Simulation summary

NiSi (nickel silicide) in Pnma, N at a vacancy of Ni near Ni on Si's site by RPBE (remark: not checked against measurements) → formation energy relative to that of off-center N on Si's site -0.18 eV